Calculated properties

HSE06 hybrid DFT gives Ni$_{6}$Ga$_{4}$AlIn intermetallic (I4/mmm, no. 139) a density of states within about 0.4 eV of the Fermi level of 0.287 states/eV per atom and a highest zone-centre vibration of the computed cell of 262.9 cm⁻¹.

GGA-PBEsol predicts that Rh2CuSi (Immm) has a density of states within about 0.4 eV of the Fermi level of 0.465 states/eV per atom.

GGA-PBEsol gives the zirconium boride Zr$_{3}$B$_{4}$ (Immm, no. 71) a density of states within about 0.4 eV of the Fermi level of 0.444 states/eV per atom.

r2SCAN meta-GGA gives Ni3CuPt2 (C2/m) a density of states within about 0.4 eV of the Fermi level of 0.895 states/eV per atom, a spin polarisation near the Fermi level of -57.52 %, a highest zone-centre vibration of the computed cell of 248.6 cm⁻¹, a largest spin moment on one atom of 0.867 μB and an energy of mixing from NiPt and NiCu in the R-3m structure of 20.29 meV/atom.